We ran SevenNet-l3i5 (machine-learned potential) on the Au-Pt-Cd-Pb compound AuPtCd2Pb2 [F222] and found that its lowest zone-centre optic mode frequency (negative when imaginary) is 24.88 cm^-1. When B3PAs2 [Imm2] is calculated with GFN1-xTB (tight binding), the lowest zone-centre optic mode frequency (negative when imaginary) is 171.6 cm^-1. When ordered GaP0.5As0.5 [C2] (with the lattice vectors of In2PAs) is calculated with DFT (PBE), the lowest zone-centre optic mode frequency (negative when imaginary) is 75.12 cm^-1. We ran DFT-LDA on diamond (carbon) (-2% (001) biaxial strain) and found that its lowest zone-centre optic mode frequency (negative when imaginary) is 1372 cm^-1. We ran PET-OMat-S (machine-learned potential) on GaCuSSe [Cc] (+0.75% (001) biaxial strain) and found that its lowest zone-centre optic mode frequency (negative when imaginary) is 66.96 cm^-1. We ran MACE-MPA-0 (machine-learned potential) on the barium hafnium titanium oxide Ba3HfTi2O9 [Pmm2] and found that its lowest zone-centre optic mode frequency (negative when imaginary) is -220.2 cm^-1. When SnSi3C4 [Pmm2] is calculated with DFT (PBEsol), the lowest zone-centre optic mode frequency (negative when imaginary) is 167.4 cm^-1. We ran DFT (PBEsol) on LiBiPCl [Pmn21] and found that its lowest zone-centre optic mode frequency (negative when imaginary) is 46.60 cm^-1. We ran MACE-MPA-0 (machine-learned potential) on LaB12Ge [P4/mmm] and found that its lowest zone-centre optic mode frequency (negative when imaginary) is -151.1 cm^-1. When Na2GaAlO4 [C2/m] is calculated with SevenNet-l3i5 (machine-learned potential), the lowest zone-centre optic mode frequency (negative when imaginary) is 167.9 cm^-1. We ran MACE-MPA-0 (machine-learned potential) on the magnesium cadmium mercury arsenide Mg4CdHgAs4 [Pm] and found that its lowest zone-centre optic mode frequency (negative when imaginary) is 28.64 cm^-1. When the barium iron zirconium oxide BaFe2ZrO6 [P4/mmm] is calculated with DFT (PBEsol), the lowest zone-centre optic mode frequency (negative when imaginary) is -227.9 cm^-1. When the Ti-Cd-Pb compound Ti2CdPb [Pmmm] (+0.75% (001) biaxial strain) is calculated with PET-OMAD-S (machine-learned potential), the lowest zone-centre optic mode frequency (negative when imaginary) is 70.06 cm^-1. We ran DFT (PBE) on the tin lead silicide SnPbSi6 [P-42m] and found that its lowest zone-centre optic mode frequency (negative when imaginary) is 58.62 cm^-1. We ran DFT (PBEsol) on O3-lithium cobaltate (-1.5% (11-20) biaxial strain) and found that its lowest zone-centre optic mode frequency (negative when imaginary) is 256.7 cm^-1. When the Bi-Au-Ni-Sn compound BiAuNiSn [P3m1] is calculated with PET-OMat-S (machine-learned potential), the lowest zone-centre optic mode frequency (negative when imaginary) is 75.33 cm^-1. When Ga4Al2P3Sb3 [Pm] is calculated with DFT (PBEsol), the lowest zone-centre optic mode frequency (negative when imaginary) is 42.63 cm^-1. When WC-type molybdenum mononitride (-1% [1-100] uniaxial strain) is calculated with DFT (r2SCAN), the lowest zone-centre optic mode frequency (negative when imaginary) is 493.2 cm^-1. When GeSi2 [Imm2] (+1.6% (001) biaxial strain) is calculated with DFT (r2SCAN), the lowest zone-centre optic mode frequency (negative when imaginary) is 108.8 cm^-1. When LaBaAlTiO6 [F-43m] is calculated with MACE-MPA-0 (machine-learned potential), the lowest zone-centre optic mode frequency (negative when imaginary) is -121.8 cm^-1. We ran LDA+U on GeTiO4 [Cmmm] and found that its lowest zone-centre optic mode frequency (negative when imaginary) is 137.6 cm^-1. When SnHfSSe3 [P3m1] is calculated with PET-OMAD-S+D3(BJ) (machine-learned potential), the lowest zone-centre optic mode frequency (negative when imaginary) is 29.32 cm^-1. When the zirconium chromium nitride ZrCrN2 [R-3m] is calculated with MACE-MPA-0 (machine-learned potential), the lowest zone-centre optic mode frequency (negative when imaginary) is 132.7 cm^-1. We ran MACE-MPA-0+D3(BJ) (machine-learned potential) on the hafnium zirconium titanium oxide HfZrTi2O8 [Pmm2] and found that its lowest zone-centre optic mode frequency (negative when imaginary) is -133.2 cm^-1.